monoclinic scandium vanadium nitride Sc₂VN₃ (C2/m) | r²SCAN | elastic shear modulus 170 GPa | elastic modulus 407 GPa
AgAsO3 (C2/c) | r²SCAN | elastic shear modulus 11 GPa | elastic modulus 31 GPa
hexagonal Ni₁₂Ga₇GeAs₄ (P-6m2) | r²SCAN | elastic shear modulus 62 GPa | elastic modulus 162 GPa
cubic B₂O₃ (I2₁3) | r²SCAN | elastic shear modulus 1 GPa | elastic modulus 1 GPa [experimental value: B2O3 (amorphous): shear modulus 6.9 GPa, Young's modulus 17.4 GPa (293 K)]
U4Co4GaAl (Pmmm) | r²SCAN | elastic shear modulus 32 GPa | elastic modulus 88 GPa
tetragonal intermetallic Ti₄Co₂Pd₃Sn₄ (P4₂/nmc) | r²SCAN | elastic shear modulus 59 GPa | elastic modulus 154 GPa
orthorhombic calcium vanadium oxide CaV₂O₆ (Cmce) | r²SCAN+rVV10 | elastic shear modulus 28 GPa | elastic modulus 66 GPa
LaTh2Os2Ga2 (Immm) | r²SCAN | elastic shear modulus 32.4 GPa | elastic modulus 87.9 GPa